Computed values

Q: What does r²SCAN+rVV10 give for the (111) facet of L12 PtCu$_{3}$?
A: The surface energy is 1.93 J/m².

Task: estimate the r²SCAN result for the (100) surface of MgNi3B in Pm-3m (no spin).
Answer: surface energy 1.81 J/m²

Q: What does r²SCAN give for the (0001) facet of rhombohedral Ca$_{3}$Ni$_{7}$In$_{2}$ in R3m (another termination, nonmagnetic calculation)?
A: The surface energy is 1.10 J/m².

Q: What does r²SCAN+rVV10 give for the (001) facet of monoclinic RhSbF$_{8}$ in C2/m?
A: The surface energy is 0.16 J/m².

Q: What does r²SCAN+rVV10 give for the (010) surface of LiRaPt2Al2 in Cmmm (another cut)?
A: The surface energy is 0.83 J/m².

Task: estimate the r²SCAN+rVV10 result for the (100) surface of PbCdI4 in C2/m.
Answer: surface energy 0.10 J/m²

Task: estimate the r²SCAN+rVV10 result for the (100) facet of tetragonal La$_{2}$IrSn in I4/mmm.
Answer: surface energy 0.24 J/m²

Q: What does r²SCAN give for the (130) facet of orthorhombic ZnBe$_{2}$O$_{3}$ in Cmc2$_{1}$?
A: The surface energy is 1.04 J/m².

Q: What does r²SCAN+rVV10 give for the (100) facet of orthorhombic Tl$_{2}$PdSe$_{2}$ in Cmmm?
A: The surface energy is 0.45 J/m².

Q: What does PBE give for the (100) facet of cubic NiCuBe$_{2}$ in Fm$\bar{3}$m (non-spin-polarized)?
A: The surface energy is 2.16 J/m².

Task: estimate the r²SCAN+D4 result for the (012) facet of monoclinic YGeBr$_{2}$Cl$_{3}$ in P2$_{1}$/m.
Answer: surface energy 0.17 J/m²

Task: estimate the r²SCAN+rVV10 result for the (101) surface of LaB2C2 in P4/mbm.
Answer: surface energy 1.94 J/m²

Q: What does PBE give for the (10$\bar{1}$0) facet of hexagonal AuVS$_{2}$ in P$\bar{6}$m2?
A: The surface energy is 0.98 J/m².

Q: What does r²SCAN+D4 give for the (001) facet of tetragonal LiCuTe in P4/nmm?
A: The surface energy is 0.29 J/m².

Task: estimate the r²SCAN result for the (10$\bar{1}$1) facet of hexagonal SrPtP in P$\bar{6}$m2.
Answer: surface energy 0.83 J/m²

Task: estimate the r²SCAN+rVV10 result for the (01$\bar{1}$1) facet of trigonal Cu$_{2}$ScS$_{2}$ in P$\bar{3}$m1.
Answer: surface energy 0.36 J/m²

Q: What does r²SCAN give for the (100) surface of Ba2NiP in Cmcm (no spin)?
A: The surface energy is 0.36 J/m².

Task: estimate the PBE result for the (0001) surface of LaYCoRu3 in P-3m1 (no spin).
Answer: surface energy 1.04 J/m²

Q: What does r²SCAN+rVV10 give for the (10$\bar{1}$2) facet of hexagonal BaAuBi in P6$_{3}$/mmc?
A: The surface energy is 0.67 J/m².

Q: What does r²SCAN+rVV10 give for the (310) facet of monoclinic Pb$_{2}$TeO$_{5}$ in C2/c (remark: perhaps lowered by a distortion)?
A: The surface energy is 0.68 J/m².

Q: What does r²SCAN give for the (001) facet of tetragonal La$_{3}$Ta$_{2}$N$_{6}$ in I4/mmm?
A: The surface energy is 1.09 J/m².

Task: estimate the r²SCAN+rVV10 result for the (0001) surface of CsTaB6O12 in R-3.
Answer: surface energy 0.43 J/m²

Q: What does PBE give for the (331) surface of Ca2PdPt in Fm-3m?
A: The surface energy is 0.84 J/m².

Q: What does r²SCAN give for the (10-10) surface of Hg3Te2 in P-3m1 (remark: perhaps lowered by a distortion)?
A: The surface energy is 0.09 J/m².